{"formula": "ordered Si1.25Ge1.75N4", "sg": "#1", "case": "O_N (site 10 of 16), substituted fraction x = 1/16", "xc": "GGA-PBEsol", "remark": "doubtful: it includes the strain energy of another functional's geometry", "substitutional energy [eV]": -0.09}
{"formula": "Ta2TiC3", "sg": "#164", "case": "B_C (next to 3 Ta and 3 Ti), substituted fraction x = 1/12", "xc": "GGA-PBE", "substitutional energy [eV]": 0.39}